Computed values

Al5Ca3 (Cmcm) was studied in r2SCAN meta-GGA, where its permittivity at 633 nm (ε1) equals -0.23 and its permittivity at 633 nm (ε2) equals 25.
Within r2SCAN meta-GGA, LaNi2PtB (Imma) is found to have a permittivity at 633 nm (ε1) of -1.7 and a permittivity at 633 nm (ε2) of 21.
CuSrGe (I41md) was studied in r2SCAN meta-GGA, where its permittivity at 633 nm (ε1) equals -7.1 and its permittivity at 633 nm (ε2) equals 12.
Al4RhCoY2 (Amm2) was studied in r2SCAN meta-GGA, where its permittivity at 633 nm (ε1) equals -0.97 and its permittivity at 633 nm (ε2) equals 17.
Sn2AuPd4Ca (R-3m) was studied in r2SCAN meta-GGA, where its permittivity at 633 nm (ε1) equals -1.6 and its permittivity at 633 nm (ε2) equals 10.
Zr4SbAs2P (P-6m2) was studied in r2SCAN meta-GGA, where its permittivity at 633 nm (ε1) equals -3.1 and its permittivity at 633 nm (ε2) equals 17.
Within r²SCAN+rVV10, calcium diantimonide (P21/m) is found to have a permittivity at 633 nm (ε1) of 3.2 and a permittivity at 633 nm (ε2) of 28.
Within r2SCAN meta-GGA, CuPt3Ca2Sb4 (P-4m2) is found to have a permittivity at 633 nm (ε1) of -2.0 and a permittivity at 633 nm (ε2) of 8.0.
Within r2SCAN meta-GGA, InAgSr (Pnma) is found to have a permittivity at 633 nm (ε1) of -5.2 and a permittivity at 633 nm (ε2) of 22.
ZrSc (Pnma) was studied in r2SCAN meta-GGA, where its permittivity at 633 nm (ε1) equals 0.21 and its permittivity at 633 nm (ε2) equals 23.
Rh2Hf3Si3 (Cmcm) was studied in r2SCAN meta-GGA, where its permittivity at 633 nm (ε1) equals 4.8 and its permittivity at 633 nm (ε2) equals 19.
AlZn3Ni4 (P4/mmm) was studied in r2SCAN meta-GGA, where its permittivity at 633 nm (ε1) equals -7.7 and its permittivity at 633 nm (ε2) equals 13.
Within r2SCAN meta-GGA, PdRh4La2Ge3 (P-4m2) is found to have a permittivity at 633 nm (ε1) of -2.2 and a permittivity at 633 nm (ε2) of 20.
RuBaSi (P4/nmm) was studied in r2SCAN meta-GGA, where its permittivity at 633 nm (ε1) equals 4.6 and its permittivity at 633 nm (ε2) equals 7.5.
Within r2SCAN meta-GGA, AlGaCa3Ge2 (Imm2) is found to have a permittivity at 633 nm (ε1) of 14 and a permittivity at 633 nm (ε2) of 14.
BiZr2 (I4/mmm) was studied in r2SCAN meta-GGA, where its permittivity at 633 nm (ε1) equals -1.0 and its permittivity at 633 nm (ε2) equals 15.
α-calcium digermanide was studied in r2SCAN meta-GGA, where its permittivity at 633 nm (ε1) equals 21 and its permittivity at 633 nm (ε2) equals 11.
Within r2SCAN meta-GGA, GaMn2Ti3 (P4/mmm) is found to have a permittivity at 633 nm (ε1) of 23 and a permittivity at 633 nm (ε2) of 32.
Mg14AlSn (Amm2) was studied in r2SCAN meta-GGA, where its permittivity at 633 nm (ε1) equals -32 and its permittivity at 633 nm (ε2) equals 14.
Within r2SCAN meta-GGA, Ce2AgO2S2 (P-3m1) is found to have a permittivity at 633 nm (ε1) of 8.3 and a permittivity at 633 nm (ε2) of 0.42.
Ga3Hf (I4/mmm) was studied in r2SCAN meta-GGA, where its permittivity at 633 nm (ε1) equals 8.6 and its permittivity at 633 nm (ε2) equals 36.
Ru5V4Ta (P4/mmm) was studied in r2SCAN meta-GGA, where its permittivity at 633 nm (ε1) equals 9.8 and its permittivity at 633 nm (ε2) equals 37.
Ta4C2PS (P-6m2) was studied in r2SCAN meta-GGA, where its permittivity at 633 nm (ε1) equals -6.8 and its permittivity at 633 nm (ε2) equals 15.
Within r2SCAN meta-GGA, BiAuAg2 (Cmcm) is found to have a permittivity at 633 nm (ε1) of -12 and a permittivity at 633 nm (ε2) of 27.